Q: What does PBEsol on HSE06 geometries give for the Ca-vacancy pair (CaHf–VO) in m-hafnium dioxide (charge -1, spin 1/2, on the O site with 3 Hf at a mean 2.08 Å, about C1 symmetry, nucleus: O with 3 Hf at 2.09 to 2.22 Å and 1 Ca at 2.33 Å, 4.52 Å from the atom with the most spin)?
A: The ¹⁷O A_iso is -6.03 MHz, the anisotropic ¹⁷O hyperfine coupling constant b (A∥ = a + 2b) is -2.77 MHz, the ¹⁷O NQCC is 1.89 MHz and the atomic spin population (Voronoi partitioning) is 0.037 electrons.